formula & symmetry & method & result \\
\hline
Ag$_2$CeIn & P4$_2$/mmc & PBEsol & crystal density 8.887 g/cm³; avg. NN distance r$_{NN}$ 2.976 Å; a-axis lattice constant 7.079 Å; unit cell dimension c 7.020 Å \\
Ag$_{2}$HgGeTe$_{2}$S$_{2}$ & No. 5 & r2SCAN & E$_{form}$ -0.2 eV/atom \\